chlorine-terminated Si0.5Ge0.5 (100) in the 2×1 reconstruction with singly capped dimer atoms, one impact of a neutral 50 eV Ar atom, 55° off-normal incidence, trajectory 1.64 Å from Cl sitting 2.0 Å above the top and 1.44 Å from Cl sitting 1.9 Å above the top, 0 K substrate, depths referenced to the uppermost host atom, positive downward, negative above it | r2SCAN molecular dynamics (remark: one trajectory, not a mean) | instantaneous projectile kinetic energy (t = 0.8 fs): 50.03 eV | instantaneous projectile kinetic energy (t = 5 fs): 50.00 eV | instantaneous projectile kinetic energy (t = 9.2 fs): 49.58 eV | instantaneous projectile kinetic energy (t = 13.4 fs): 47.77 eV | instantaneous projectile kinetic energy (t = 17.8 fs): 44.25 eV | instantaneous projectile kinetic energy (t = 22.3 fs): 42.83 eV
α-cristobalite SiO2(101) with 4.9 F per nm², one impact of a neutral 50 eV Ar atom, incident along the normal, aimed at a point 0.1 Å from the highest Si atom, on a line that passes 0.72 Å from F 1.3 Å above the top and 0.10 Å from Si 0.1 Å below the top, slab at 0 K, depths below the host's highest atom, negative above it | r2SCAN molecular dynamics (remark: one trajectory, not a mean) | instantaneous projectile kinetic energy (t = 26.2 fs): 13.46 eV | instantaneous projectile kinetic energy (t = 37.8 fs): 3.46 eV | instantaneous projectile kinetic energy (t = 65.9 fs): 4.48 eV | instantaneous projectile kinetic energy (t = 94.2 fs): 3.95 eV | instantaneous projectile kinetic energy (t = 140.2 fs): 3.90 eV | instantaneous projectile kinetic energy (t = 168.9 fs): 3.89 eV
rearranged form of bare β-Si3N4(0001), one impact of a neutral 5 eV O atom, incident along the normal, aimed at a point 0.1 Å from the highest Si atom, on a line that passes 0.10 Å from Si 0.6 Å below the top and 1.66 Å from N at the top, slab at 0 K, depths below the host's highest atom, negative above it | r2SCAN molecular dynamics (remark: the total energy wasn't well conserved; one trajectory, not a mean) | instantaneous projectile kinetic energy (t = 54.3 fs): 1.92 eV | instantaneous projectile kinetic energy (t = 71.3 fs): 0.70 eV | instantaneous projectile kinetic energy (t = 102.8 fs): 0.18 eV | instantaneous projectile kinetic energy (t = 124.3 fs): 1.23 eV | instantaneous projectile kinetic energy (t = 186.3 fs): 0.07 eV | instantaneous projectile kinetic energy (t = 228.4 fs): 0.15 eV
bare (100) face of W, one impact of a neutral 25 eV He atom, incidence: normal, impact parameters: 1.86 Å and 1.91 Å (two first-layer W atoms), slab temperature: 0 K, depth origin: topmost host atom, positive downward | r2SCAN molecular dynamics (remark: one trajectory, not a mean) | instantaneous projectile kinetic energy (t = 0.4 fs): 24.93 eV | instantaneous projectile kinetic energy (t = 2.3 fs): 24.78 eV | instantaneous projectile kinetic energy (t = 4.1 fs): 24.40 eV | instantaneous projectile kinetic energy (t = 6 fs): 23.62 eV | instantaneous projectile kinetic energy (t = 8 fs): 22.07 eV | instantaneous projectile kinetic energy (t = 10 fs): 19.53 eV
initially bare Si(100), with buckled dimers (p(2×2)), after adding 13.5 F per nm², one impact of a neutral 75 eV Ar atom, incident along the normal, aimed at a point 0.1 Å from the middle of the widest gap between the top atoms, on a line that passes 1.44 Å from F 0.5 Å below the top and 0.89 Å from Si 3.5 Å below the top, slab at 0 K, depths below the host's highest atom, negative above it | r2SCAN molecular dynamics (remark: one trajectory, not a mean) | instantaneous projectile kinetic energy (t = 0.7 fs): 75.03 eV | instantaneous projectile kinetic energy (t = 4.1 fs): 75.00 eV | instantaneous projectile kinetic energy (t = 7.5 fs): 74.77 eV | instantaneous projectile kinetic energy (t = 10.9 fs): 73.68 eV | instantaneous projectile kinetic energy (t = 14.4 fs): 70.14 eV | instantaneous projectile kinetic energy (t = 17.9 fs): 66.22 eV
bare amorphous InGaZnO4, one impact of a neutral 25 eV Ar atom, incident along the normal, aimed at a point 0.1 Å from the middle of the widest gap between the top atoms, on a line that passes 1.13 Å from O 1.8 Å below the top and 1.83 Å from Zn 2.4 Å below the top, slab at 0 K, depths below the host's highest atom, negative above it | r2SCAN molecular dynamics (remark: the total energy wasn't well conserved; one trajectory, not a mean; a learned potential made the glass) | instantaneous projectile kinetic energy (t = 393.3 fs): 1.66 eV